Calculations on Li5Mn7O16 (P2/m, monoclinic) (double counting: following, bands: pbesol, kelvin: 600) with PBEsol+DMFT at 600 K yield a smaller of the magnetic-ion shares of the valence and conduction band edge states in DMFT, taken as 0 when no gap exists or a wide band sets it of 8 %. With r²SCAN+rVV10, we obtain for SiP2N4S (Pmmn, orthorhombic) a magnetic moment per atom of 0.00 μB per atom. With r2SCAN meta-GGA, we obtain for Ag7Mg7Fe3AlO3F27 (P3, trigonal) a largest atom-resolved magnetic moment of 3.69 μB, a magnetisation μ0M of 0.00 T and an E(lowest non-FM order) − E(FM) of -314 meV per magnetic atom. Calculations on CoAlCrBSe6 (P-3, trigonal) with r²SCAN+rVV10 yield a computed energy band gap of 0.00 eV.